DFT results

[r2SCAN] a-InGaZnO4 model prepared by cooling at 3 K/ps, Ga atom (bonded to 5 O; 3.64 Å from the defect) at an O vacancy (charge 0; the missing O was bonded to 2 In, 1 Ga and 1 Zn; nearest metals Ga at 1.5 Å, Zn at 1.8 Å, In at 2.0 Å, In at 2.5 Å and Zn at 3.3 Å) (remark: not checked against measurements; a learned potential made the glass; with the core hole its sign may differ): initial-state Ga 1s binding-energy shift (relative to its element's mean in the defect-free film) = 0.36 eV, initial-state Ga 1s binding-energy shift (relative to the same atom without the defect) = 0.06 eV
[r2SCAN] amorphous Ga2O3, Ga atom (bonded to 4 O; 3.40 Å from the defect) at interstitial H (charge -1; as H on metal; nearest metals Ga at 1.5 Å, Ga at 2.3 Å, Ga at 3.0 Å, Ga at 3.4 Å and Ga at 3.5 Å) (remark: not checked against measurements; a learned potential made the glass; usually not the lowest form at this charge; includes a lasting rearrangement of the glass; without the cell's charged background, about 0.2 eV higher per unit of positive charge; with the core hole its sign may differ): initial-state Ga 1s binding-energy shift (relative to its element's mean in the defect-free film) = -0.17 eV, initial-state Ga 1s binding-energy shift (relative to the same atom without the defect) = -0.28 eV